Simulation summary

PBEsol predicts that InAlLi$_{2}$Se$_{4}$ (I-4) has a static k value of 8.3.
r2SCAN predicts that pyrite platinum pernitride (+1.5% uniaxial strain along [001]) has a static k value of 20.2.
r2SCAN+D3(BJ)-ATM predicts that NaKSbH (P3m1) has a static k value of 10.9.
PBEsol gives Rb$_{2}$SF$_{4}$Cl$_{2}$ (I4/m) a static k value of 11.4.
r2SCAN+D3(BJ) predicts that YAP (yttrium orthoaluminate) has a static k value of 16.3. In the lab, YAlO3 (Pnma) shows a static permittivity of 16 (298 K).
PBEsol predicts that Lu4S3O4 (Amm2) has a static k value of 19.1.
PBEsol predicts that Cs2KAl3Bi3H3 (R3) (remark: doubtful) has a static k value of 13.4.
PBEsol predicts that cesium hexafluoroaurate (R-3) (-3% biaxial strain in the (10-10) plane) has a static k value of 4.9.